Simulation summary

B2GP-PLYP-D3(BJ)//ωB97X-D3(BJ) gives the gas-phase EI fragmentation pathway MoH₂F₄ + e⁻ → MoH₂F₃ + F⁺ + 2e⁻ (remark: not checked against measurements) a thermodynamic energy threshold E_thr at 0 K of 21.04 eV.
r2SCAN-D4//ωB97X-D3(BJ) predicts that the gas-phase dissociative electron attachment e⁻ + AlCl(NEtMe) → AlCl + NEtMe⁻ (remark: not checked against measurements) has a thermodynamic energy threshold E_thr at 0 K of 1.50 eV.
CCSD(T)//ωB97X-D3(BJ) predicts that the gas-phase dissociative ionization e⁻ + BHMe → BH + CH3⁺ + 2 e⁻ (remark: not checked against measurements) has a thermodynamic energy threshold E_thr at 0 K of 13.23 eV.
r2SCAN-D4//ωB97X-D3(BJ) gives the gas-phase dissociative electron attachment e⁻ + PtHMe3 → PtMe3 + H⁻ (remark: not checked against measurements) a thermodynamic energy threshold E_thr at 0 K of 1.61 eV.
B2GP-PLYP-D3(BJ)//ωB97X-D3(BJ) predicts that the gas-phase dissociative ionization e⁻ + Co(tBu-dad) → Co + tBu-dad⁺ + 2 e⁻ (tBu-dad: 1,4-di-tert-butyl-1,4-diazabutadiene) (remark: not checked against measurements; a ground state's spin is unsure) has a thermodynamic energy threshold E_thr at 0 K of 10.46 eV.
B2GP-PLYP-D3(BJ)//ωB97X-D3(BJ) gives the gas-phase dissociative ionization e⁻ + ScH(OMe)2 → ScH(OMe) + OCH3⁺ (rearranged) + 2 e⁻ (remark: not checked against measurements) a thermodynamic energy threshold E_thr at 0 K of 12.33 eV.
B2GP-PLYP-D3(BJ)//ωB97X-D3(BJ) gives the gas-phase dissociative ionization e⁻ + AlMe2F → AlMe2 + F⁺ + 2 e⁻ (remark: not checked against measurements) a thermodynamic energy threshold E_thr at 0 K of 24.26 eV.
PBE0-D3(BJ)//ωB97X-D3(BJ) predicts that the gas-phase EI fragmentation pathway MoO₂Cl₂(OH₂) + e⁻ → MoOCl₂(OH₂) + O⁺ + 2e⁻ (remark: not checked against measurements) has a thermodynamic energy threshold E_thr at 0 K of 19.24 eV.
r2SCAN-D4//ωB97X-D3(BJ) predicts that dissociative electron attachment to gas-phase CrO₂F yielding CrO₂⁻ + F (remark: not checked against measurements; the double hybrid and the other functionals disagree) has a thermodynamic energy threshold E_thr at 0 K of 2.86 eV.
PBE0-D3(BJ)//ωB97X-D3(BJ) predicts that the gas-phase dissociative ionization e⁻ + Mo(EtCp)(CO) → Mo(EtCp) + CO⁺ + 2 e⁻ (remark: not checked against measurements) has a thermodynamic energy threshold E_thr at 0 K of 16.42 eV.
ωB97M-V//ωB97X-D3(BJ) gives the gas-phase dissociative ionization e⁻ + MoHF5 → MoF5 + H⁺ + 2 e⁻ (remark: not checked against measurements) a thermodynamic energy threshold E_thr at 0 K of 14.51 eV.
CCSD(T)//ωB97X-D3(BJ) gives the electron-induced dipolar dissociation of gaseous HfCl₃(NH₂) into Cl⁻ and HfCl₂(NH₂)⁺ (remark: not checked against measurements) a thermodynamic energy threshold E_thr at 0 K of 8.84 eV.